Computed values

Q: What does DFT (PBEsol) give for the Mo1 Si4 W1 (110) surface (space group Cmme) (slab thickness = 5.9 Å)?
A: The density of states N(E) averaged over approximately E_F ± 0.2 eV is 0.547 states/eV per atom.